Calculated properties

BEEF-vdW gives BaPdH3 in Pm-3m a density of 6.29 g/cm^3 and a DOS(EF) of 0.16 per eV per atom.

r2SCAN+rVV10 gives SrSnS2 in P31 a density of 4.22 g/cm^3 and a cohesive energy per atom of 4.35 eV atom⁻¹.

vdW-DF3-opt2 gives ThGa2C2 in P-3m1 a density of 9.31 g/cm^3, an E_hull (compound itself excluded from the hull) of 538 meV per atom and a DOS(EF) of 0.33 per eV per atom.

PBE predicts that Ca4Cd2In2Te in I4/mmm has a density of 4.77 g/cm^3, an E_hull (compound itself excluded from the hull) of 115 meV per atom, a cohesive energy per atom of 2.38 eV atom⁻¹ and a DOS(EF) of 0.32 per eV per atom.

LDA gives ZrTiO4 in Pca21 a density of 5.44 g/cm^3. As measured, ZrTiO4 (orthorhombic, Pbcn) has a density of 5.06 g/cm³.

r2SCAN+rVV10 predicts that Cs2TiI6 (cesium titanium iodide) in Fm-3m has a density of 4.79 g/cm^3, an E_hull (compound itself excluded from the hull) of -60 meV per atom and a cohesive energy per atom of 3.02 eV atom⁻¹.

PBEsol predicts that LiHfRhPt in F-43m has a density of 13.33 g/cm^3 and a DOS(EF) of 0.34 per eV per atom.

PBE predicts that Ca3Al4Si2 in P-3m1 has a density of 2.34 g/cm^3, an E_hull (compound itself excluded from the hull) of 59 meV per atom, a cohesive energy per atom of 3.49 eV atom⁻¹ and a DOS(EF) of 0.28 per eV per atom.

r2SCAN predicts that LiHCl2 in Fdd2 has a density of 1.64 g/cm^3, an E_hull (compound itself excluded from the hull) of 62 meV per atom and a cohesive energy per atom of 2.89 eV atom⁻¹.

r2SCAN predicts that Ga (gallium) in Cmcm has a density of 6.39 g/cm^3, a cohesive energy per atom of 2.76 eV atom⁻¹ and a DOS(EF) of 0.307 per eV per atom. Measurements on Ga (Cmce) find a cohesive energy of 2.82 eV per atom (heat of atomization). Measurements on Ga (orthorhombic, Cmce) find a density of 5.904 g/cm³.

PBEsol predicts that KNiP in I4/mmm has a density of 3.17 g/cm^3 and a DOS(EF) of 0.52 per eV per atom.

r2SCAN+rVV10 gives YInTe2 in R-3m a density of 5.73 g/cm^3, a cohesive energy per atom of 4.14 eV atom⁻¹ and a DOS(EF) of 0.016 per eV per atom.

r2SCAN gives Ba2Rh3Pt in R-3m a density of 10.54 g/cm^3, an E_hull (compound itself excluded from the hull) of 15 meV per atom, a cohesive energy per atom of 4.71 eV atom⁻¹ and a DOS(EF) of 0.78 per eV per atom.

PBEsol predicts that Hf2CN in R-3m has a density of 13.43 g/cm^3 and a DOS(EF) of 0.23 per eV per atom.

r2SCAN+rVV10 predicts that CaTe3 in P-3m1 has a density of 5.47 g/cm^3 and a cohesive energy per atom of 3.29 eV atom⁻¹.

r2SCAN gives BaTa2O6 in Pbam a density of 7.92 g/cm^3 and a cohesive energy per atom of 7.17 eV atom⁻¹. When BaTa2O6 (hexagonal, P6/mmm) is measured, the density is 7.65 g/cm³ (experimental density).